First-principles data

| compound | space group | functional | remark | mixing energy relative to Sr and Pb in the Fm$\bar{3}$m structure [meV per atom] |
|---|---|---|---|---|
| SrPb | P4/mmm | RPBE | doubtful: it includes the strain energy of another functional's geometry | -470.3 |